Sn:Hf$_{0.5}$Zr$_{0.5}$O$_2$ in the non-polar Pbcn phase, 6.25% Sn on cation sites, clamped to the polar phase's (001) plane at -2% biaxial strain, in its own lowest orientation, one quasi-random Hf15Zr15Sn2O64 cell; r²SCAN (remark: not checked against measurements); energy relative to the polar Pca21 film: -13.3 meV per formula unit
Pca2₁ HfO$_2$ with Mg on 3.12% and Nb on 6.25% of the cation sites, stress-free, one quasi-random Hf29Nb2MgO64 cell, uniform polarization reversal through the tetragonal structure; GGA-PBEsol (remark: the same calculation in r2SCAN+rVV10 missed its lab check; real films switch at far lower fields); intrinsic coercive field from the path's steepest slope (forward): 14.8 MV/cm; intrinsic coercive field from the path's steepest slope (backward): 16.1 MV/cm
Al$_2$O$_3$(0001) (α phase, clean surface), F atom (in F4W; bonded to W; one of 2 alike) of the adsorbed product of the step WF5* → WF4* + F* (earlier: WF6 dissociates at its bond to F), coverage 0.73 per nm²; r2SCAN ΔSCF on r2SCAN+rVV10 geometries (remark: its lab check passed, but had no case like this; the product may have lower forms; less sure, as electrons probably drifted into a level that the hole pulls down); core-level F 1s binding energy (from the vacuum level of the adsorbate-free surface, calibrated to one measured line): 690.36 eV
free-standing rutile (P42/mnm) TiO$_2$(110) slab with 6 cation layers, 2×1 cell, bare, doped with 1 Mg for Ti and 1 O vacancy per 38 Å² cell, dopants in the middle layers; PBEsol on r2SCAN+rVV10 geometries (remark: not checked against measurements); solution energy (taking up rock-salt MgO and giving off rutile TiO2): 1.407 eV per Mg; magnitude of the change on doping in the vacuum-level step: 0.33 eV